Calculated properties

| formula | symmetry | functional | result | expt. |
|---|---|---|---|---|
| CuMnO(SO4) | C2/c | DFT (r2SCAN) | formation energy -1.40 eV atom⁻¹ | - |
| hexagonal zirconium tantalum selenide ZrTaSe3 | #182 | DFT (PBE) | net spin moment 0.00 Bohr magnetons per atom | - |
| Ni4Al3Si | Im-3m | DFT (r2SCAN) | volume per atom 11.4 Å^3/atom | - |
| zircon-type LuPO4 | I41/amd | DFT (PBE) | volumetric mass density 6.31 g/cm3; signed distance to the hull of all other phases (positive above) -138 meV per atom; cohesive energy per atom 6.32 eV atom⁻¹ | density = 6.53 g/cm³ |